DFT results

Within r²SCAN+rVV10, Cd1 Hg1 Se2 (space group #31) is found to have a formation energy of -0.47 eV/atom. MoSBr (space group F-43m) was studied in r²SCAN, where its formation energy equals -0.92 eV/atom. Within r²SCAN, Ca3 La1 P3 (space group #198) is found to have a formation energy of -1.48 eV/atom. Co1 La1 N3 (space group #2) was studied in r²SCAN, where its formation energy equals -0.61 eV/atom. Within r²SCAN+rVV10, Pt2SnS6 (space group C2/m) is found to have a formation energy of -0.49 eV/atom. Within r²SCAN+rVV10, Cs3Mg2Cl7 (space group I4/mmm) is found to have a formation energy of -2.35 eV/atom. Within r²SCAN, huntite-type neodymium gallium borate is found to have a formation energy of -2.58 eV/atom. Ca1 I8 Rb6 (space group #148) was studied in r²SCAN+rVV10, where its formation energy equals -1.73 eV/atom. Cr2 K2 O8 Pb1 (space group #166) was studied in r²SCAN, where its formation energy equals -1.99 eV/atom. Within r²SCAN, B1 Cl1 Cu1 H4 O4 (space group #85) is found to have a formation energy of -1.34 eV/atom. thallium(I) hexafluorosilicate (Tl2SiF6) (space group #225) was studied in r²SCAN, where its formation energy equals -2.87 eV/atom. Within r²SCAN+U+rVV10, FeOCl (space group Pmmn) is found to have a formation energy of -1.42 eV/atom. In experiments on FeOCl (Pmmn), the formation enthalpy is -407.1 kJ/mol (298 K). Within r²SCAN, B2 C2 Nd1 (space group #127) is found to have a formation energy of -0.50 eV/atom. Within r²SCAN, Al4 La2 O9 (space group #55) is found to have a formation energy of -3.40 eV/atom. Within r²SCAN+rVV10, Br4 Nb1 O1 Tl1 (space group #5) is found to have a formation energy of -1.42 eV/atom. Cu1 F6 Ru1 (space group #2) was studied in r²SCAN, where its formation energy equals -1.94 eV/atom.